First-principles data

a-InGaZnO$_{4}$ (cooling rate 3 K/ps), O atom (bonded to 1 Ga and 3 Zn at 1.88 to 2.13 Å), sample 8, generated by quenching, no defect introduced by r2SCAN with semicore states (remark: such values missed their lab check; a learned potential made the glass) => ¹⁷O NMR quadrupolar coupling parameter C_Q 2.43 MHz